Computed values

hexagonal Cu2Au3Zr3 in P-62m | DFT-HSE06 | density of states within about 0.2 eV of the Fermi level 0.763 states/eV per atom
SrMgPd4Sn2 in R-3m, (11-20) surface, 4.5 Å film | r2SCAN+D3(BJ)-ATM (remark: doubtful) | density of states within about 0.2 eV of the Fermi level 0.466 states/eV per atom
tetragonal BiCu2Sc2 in P4/mbm, (101) surface plane, 10.0 Å film | HISS | density of states within about 0.2 eV of the Fermi level 0.319 states/eV per atom
MgNi in P63/mmc, (10-10) surface, 12.9 Å film | DFT (LDA) | density of states within about 0.2 eV of the Fermi level 0.621 states/eV per atom
tetragonal Bi4Y5S in I4/m, (001) surface plane, 12.3 Å film | DFT-PBEsol | density of states within about 0.2 eV of the Fermi level 0.264 states/eV per atom
monoclinic MnCuSrTe3 in P2_1/m, (010) surface plane, 8.3 Å film | HISS | density of states within about 0.2 eV of the Fermi level 0.207 states/eV per atom | spin polarisation near the Fermi level 98.75 % | largest spin moment on one atom 4.510 μB
orthorhombic Co6FeMn5 in Cmmm, (010) surface plane, 17.9 Å film | HISS (remark: doubtful: the cells may be in different spin or electronic states, so their differences needn't come from the stated change) | density of states within about 0.2 eV of the Fermi level 0.215 states/eV per atom | spin polarisation near the Fermi level 5.61 % | largest spin moment on one atom 3.999 μB
hcp Co in P63/mmc, (0001) surface, 6.0 Å film | DFT-PBEsol | density of states within about 0.2 eV of the Fermi level 1.174 states/eV per atom | spin polarisation near the Fermi level -74.03 % | largest spin moment on one atom 1.652 μB | orbital moment of the most magnetic element 0.076 μB
orthorhombic MoTa3 in Pmma, (100) surface plane, 11.5 Å film | vdW-DF-cx | density of states within about 0.2 eV of the Fermi level 1.125 states/eV per atom
orthorhombic Mo4WNb in Cmm2 | DFT-PBEsol | density of states within about 0.2 eV of the Fermi level 0.505 states/eV per atom | shear modulus (Hill average) 118.6 GPa | Young's modulus (Hill average) 310.1 GPa | Poisson's ratio (Hill average) 0.307 | longitudinal speed of sound in a polycrystal 6.056 km/s | transverse speed of sound in a polycrystal 3.193 km/s
monoclinic Al3Cu4Ir3 in P2/m, (100) surface plane, 22.5 Å film | r2SCAN+SOC (remark: doubtful: the cells may differ in a second way, such as a distortion that only some of them made, so their differences needn't come from the stated change) | density of states within about 0.2 eV of the Fermi level 0.428 states/eV per atom
hexagonal PbAgDy in P6_3mc | DFT-PBEsol | density of states within about 0.2 eV of the Fermi level 2.361 states/eV per atom | spin polarisation near the Fermi level -89.61 % | largest spin moment on one atom 4.676 μB
V5Mo3 in P4/mmm, (110) surface, 10.7 Å film | DFT-PBEsol | density of states within about 0.2 eV of the Fermi level 0.985 states/eV per atom
orthorhombic IrTiGe in Pnma, (010) surface plane, 3.9 Å film | DFT-HSE06 | density of states within about 0.2 eV of the Fermi level 0.471 states/eV per atom
hexagonal Cu4Sc3Si2 in P-62m, (10-10) surface plane, 21.9 Å film | DFT-r2SCAN | density of states within about 0.2 eV of the Fermi level 0.486 states/eV per atom
orthorhombic RuTi3 in Cmcm | DFT-r2SCAN | density of states within about 0.2 eV of the Fermi level 0.880 states/eV per atom
Sc8Hf2Zr in P-1, (110) surface, 8.6 Å film | DFT (LDA) | density of states within about 0.2 eV of the Fermi level 1.690 states/eV per atom
NiSi in Pmmn, (100) surface, 5.9 Å film | DFT-r2SCAN | density of states within about 0.2 eV of the Fermi level 0.347 states/eV per atom
hexagonal HfGe2 (hafnium digermanide) in P6_222 | v2-sregTM | density of states within about 0.2 eV of the Fermi level 0.361 states/eV per atom
hexagonal CuAu2 in P-62m | DFT-r2SCAN | density of states within about 0.2 eV of the Fermi level 0.272 states/eV per atom
cubic YPo in Fm-3m, (10-10) surface plane, 6.3 Å film | DFT-HSE06 | density of states within about 0.2 eV of the Fermi level 0.616 states/eV per atom
VIr2Zn in P4/mmm, (110) surface, 9.9 Å film | rev-vdW-DF2 | density of states within about 0.2 eV of the Fermi level 0.665 states/eV per atom
tetragonal HgSn2S3 in I4/mmm | DFT-HSE06 | density of states within about 0.2 eV of the Fermi level 0.231 states/eV per atom
tetragonal Rh2NbCa in P4/mmm, (110) surface plane, 11.1 Å film | rev-vdW-DF2 | density of states within about 0.2 eV of the Fermi level 0.798 states/eV per atom